{"formula": "MnAgTe₂", "sg": "R3m", "xc": "SevenNet-l3i5 (machine-learned potential)", "remark": "not the ground state", "formation energy [eV/atom]": -0.11}
{"formula": "In3GaAl2Sb6", "sg": "Cm", "case": "Cm order with 50% unlike pairs", "xc": "PBEsol", "formation energy [eV/atom]": -0.08}
{"formula": "Al₂Ga₂Y₃N₇", "sg": "R3m", "xc": "r2SCAN", "formation energy [eV/atom]": -1.08}
{"formula": "Ag₂Cu₂Rh₃", "sg": "Cmcm", "xc": "r²SCAN+D3(BJ)-ATM", "remark": "doubtful: it includes the strain energy of another functional's geometry", "formation energy [eV/atom]": 0.17}